* K2PtI3Br (space group Amm2): SCAN E_form -1.2 eV/atom
* Fe4IrPdGe2 (space group P-4m2): HSE06 hybrid DFT (remark: doubtful: it includes the strain energy of another functional's geometry) E_form -0.2 eV/atom
* SrIrIn (space group Pnma): DFT (PBEsol) E_form -0.3 eV/atom
* Ni3GaC (space group Pm-3m): r2SCAN meta-GGA E_form -0.1 eV/atom